First-principles data

[r²SCAN with HSE06 band edges] WBaO4-II, native Ba interstitial (Ba(i)) (remark: further charges may be stable): unpaired-electron count n_unp at a net charge of +2 = 0.00, unpaired-electron count n_unp at a net charge of +1 = 1
[r2SCAN] Co3Sn2 [Pnma], (001) surface, ending in Sn over 3 Co: γ_surf = 1.26 J m-2
[r²SCAN+rVV10 with HSE06 band edges] CdMgGe2As4 [I-4, tetragonal], substitutional Er on the Cd site (Er(Cd)), in the growth that favours it most: formation energy (charge +1, Fermi level at VBM) = 1.37 eV, formation energy (charge 0, Fermi level at VBM) = 2.48 eV, formation energy (charge -1, Fermi level at VBM) = 3.93 eV
[r2SCAN] SnLi2S3 [C2/c, monoclinic], (13-3) slab, SnLi2S3-terminated, with SnLi2S3 beneath: displacement of surface tin atoms away from the middle of the slab = -0.19 angstrom
[r²SCAN+rVV10] Rb3Ti3P7S25 [P63], neutral P vacancy, site 6c at 0.13 0.64 0.51, P-rich: formation energy before relaxation = 7.07 eV, net moment change = 1 μ_B
[r2SCAN] Ba2TiSi2O8 [P4bm], neutral Si vacancy, Si-rich: E_form = 12.15 eV
[r²SCAN+rVV10 with HSE06 band edges] ordered Mg0.2Cd0.8Te [R3m, rhombohedral], Cd-site vacancy (V(Cd)), site 3a at 0 0 0.2, in the growth that favours it most: formation energy (charge -2, Fermi level at VBM) = 2.97 eV
[HSE06] alpha-Ge, substitutional N dopant adjacent to a substitutional Sn dopant (N(Ge)–Sn(Ge)) (remark: shallow levels aren't counted): highest stable charge state = 1 e, minimum stable defect charge q = -1 e